At the LDA level, a neutral Nb vacancy in Nb4AlB (P4/mcc) (24-atom cell, from the pure elements) (remark: doubtful: it includes the strain energy of another functional's geometry) shows an E_form of 4.4 eV.
At the HSE06 level, Mg2Sc3Ag (P4/mmm, no. 123) shows a DOS within ~0.4 eV of EF of 0.667 states/eV per atom.
According to PBEsol, Li2RhAl (F-43m, no. 216) has a DOS within ~0.4 eV of EF of 0.310 states/eV per atom.
At the AM05 level, a (110) slab of Co5Pd (P4/mmm, no. 123) (slab thickness = 3.6 Å) (remark: doubtful: it includes the strain energy of another functional's geometry) shows a surface energy γ of 2.8 J/m².
According to PBEsol, BaSr3La4N4Se4 (P1, no. 1) has an average volume per atom of 27 Å³ per atom.
According to WC, Sr2TiRuO6 (P4/mmm, no. 123) has a calculated energy gap of 0.0 eV.
According to HSE06, MgRh3In2 (P-3m1, no. 164) has a calculated energy gap of 0.0 eV.
According to PBEsol, copper replacing nickel in Hf4NiSi (P4/mcc, no. 124) (sublattice concentration 1/4) has a substitutional energy of 0.8 eV.